With SCAN, we obtain for a neutral N vacancy (V(N)) (site 5 of 6) in GaSc5N6 (Pm) (24-atom cell, μi = μi(pure element)) (remark: doubtful: it includes the strain energy of another functional's geometry) a formation energy of 3.10 eV.

Calculations on a neutral Mg vacancy (site 1 of 2) in Mg2ZnO3 (P-1) (24-atom cell, from the pure elements) with LAK (remark: doubtful: it includes the strain energy of another functional's geometry) yield a formation energy of 8.19 eV.